{"formula": "hexagonal KHI₂", "sg": "P6₃/mmc", "xc": "DFT-LDA", "remark": "doubtful: it includes the strain energy of another functional's geometry", "formation energy [eV per atom]": -1.0}
{"formula": "NbWTiC3", "sg": "Cm", "xc": "HSE06 hybrid DFT", "remark": "doubtful: it includes the strain energy of another functional's geometry", "formation energy [eV per atom]": -0.2}
{"formula": "Ba3P2O8", "sg": "R-3m", "xc": "r2SCAN+D3(BJ)-ATM", "formation energy [eV per atom]": -3.2, "observed": "formation enthalpy = -4174 kJ/mol (298.15 K)"}
{"formula": "ScCuMnGe2", "sg": "I-4m2", "xc": "DFT-LDA", "formation energy [eV per atom]": -0.3}
{"formula": "monoclinic ordered ZnS₀.₂₅Te₀.₇₅", "sg": "C2/m", "xc": "DFT-LDA", "remark": "doubtful: it includes the strain energy of another functional's geometry", "formation energy [eV per atom]": -0.2}
{"formula": "trigonal Ti₂Ru", "sg": "P-3m1", "xc": "HSE06 hybrid DFT", "remark": "doubtful: it includes the strain energy of another functional's geometry", "formation energy [eV per atom]": -0.6}
{"formula": "tetragonal AuCu₂SbS₄", "sg": "I-42m", "xc": "PBEsol+D3(BJ)", "remark": "doubtful: it includes the strain energy of another functional's geometry", "formation energy [eV per atom]": -0.2}
{"formula": "orthorhombic V₄N", "sg": "Cmmm", "xc": "PET-OMat-S (machine-learned potential)", "formation energy [eV per atom]": -0.6}
{"formula": "C15 LaNi2", "sg": "Fd-3m", "xc": "rVV10", "formation energy [eV per atom]": -0.3, "observed": "LaNi2 (phase not stated): formation enthalpy = -59.9 kJ/mol"}
{"formula": "rhombohedral In₃GaPSb₃", "sg": "R3m", "xc": "r2SCAN+D4", "formation energy [eV per atom]": -0.2}
{"formula": "trigonal ordered Hg₀.₅Zn₀.₅Se", "sg": "P3m1", "xc": "SCAN", "remark": "doubtful: it includes the strain energy of another functional's geometry", "formation energy [eV per atom]": -0.4}
{"formula": "tetragonal Ta₂Pd", "sg": "I4/mmm", "xc": "r2SCAN+SOC", "formation energy [eV per atom]": -0.2}